Calculated properties

Formula, Case, Functional, Remark, Apparent activation energy relative to the separated neutral dangling bond and gas-phase H2O [eV]
"silicon dangling bond backed by one germanium, one oxygen and one silicon atom near the interface of HfO2/SiO2 on Si0.5Ge0.5(001) strained to the silicon lattice", "0.7 Å into the Si0.5Ge0.5 from interface 1, the upper (001) face of Si0.5Ge0.5 against SiO2, total charge 0, reaction: Si• + H2O → Si-OH + H", RPBE, "one path at one site in one model; the released atom ends up bonded, not free; r2SCAN's zero-point terms may not suit the hybrids; not checked against measurements", 0.79